compound & space group & theory & remark & E$_{form}$ [eV atom⁻¹] \\
\hline
FeCo5Al4 & P4/mmm & HSE06 hybrid DFT & doubtful: it includes the strain energy of another functional's geometry & -0.5 \\
TaTi$_5$WCo$_5$ intermetallic & Imm2, No. 44 & DFT (PBEsol) & - & -0.3 \\
CaIr2In7 & I4/mmm & MS0 & doubtful: it includes the strain energy of another functional's geometry & -0.3 \\
V$_5$Mo$_2$ intermetallic & C2/m, No. 12 & vdW-DF2 & doubtful: it includes the strain energy of another functional's geometry & 0.0 \\
CrSnO$_4$ (chromium tin oxide) & I$\bar{4}$m2, No. 119 & r2SCAN+rVV10 & doubtful: it includes the strain energy of another functional's geometry & -1.9 \\
VMn$_2$Al$_5$ intermetallic & I4/mmm, No. 139 & SevenNet-0 (machine-learned potential) & doubtful: it relaxed to a cell whose proportions differ from the given one's by over 8% & -0.3 \\
Ti$_3$Ru intermetallic & P4/mmm, No. 123 & r2SCAN+SOC & - & -0.4 \\
WPt$_3$CuAg intermetallic & I4/mmm, No. 139 & revTPSS & - & -0.1 \\
Cs$_2$HOCl & P2$_1$/m, No. 11 & WC & doubtful: it includes the strain energy of another functional's geometry & -1.6 \\
La$_3$Cu$_2$Zn intermetallic & P4/mmm, No. 123 & r2SCAN meta-GGA & - & -0.2 \\
Na2LaSbS4 & P2/m & DFT-LDA & - & -1.3 \\
Mn$_2$BaPAs & I4mm, No. 107 & MACE-MPA-0 (machine-learned potential) & - & -0.7 \\
Cd$_2$Si$_2$SbAs$_3$ & C2, No. 5 & HSE06 hybrid DFT & - & -0.1 \\
Pd$_2$Cu$_3$Ga$_8$ intermetallic & Cmmm, No. 65 & DFT (PBEsol) & - & -0.2 \\
Y$_2$Pt$_6$P (yttrium platinum phosphide) & C2/m, No. 12 & HSE06 hybrid DFT & - & -1.2 \\
BaTlSb & P63mc & r2SCAN+SOC & doubtful: it includes the strain energy of another functional's geometry & -0.8 \\
NiCu5Al6 & Cmmm & r2SCAN meta-GGA & - & -0.3 \\
Hg$_2$SeTe & I$\bar{4}$2m, No. 121 & DFT (PBEsol) & - & -0.2 \\
Au$_6$In$_5$Bi intermetallic & R32, No. 155 & r2SCAN meta-GGA & - & -0.2 \\
Mg$_2$CdHg$_5$S$_8$ (magnesium cadmium mercury sulfide) & I$\bar{4}$2m, No. 121 & LAK & doubtful: it includes the strain energy of another functional's geometry & -0.6 \\
Zr$_2$InAl intermetallic & Pmmm, No. 47 & AM05 & - & -0.4 \\
HgZn4S2Te3 & Cm & HSE06 hybrid DFT & - & -0.6 \\
Zn$_2$SnAs$_3$ (zinc tin arsenide) & Cc, No. 9 & HSE06 hybrid DFT & doubtful: it includes the strain energy of another functional's geometry & -0.2 \\
NiPdAuZn$_3$ intermetallic & I4/mmm, No. 139 & DFT (PBEsol) & - & -0.3 \\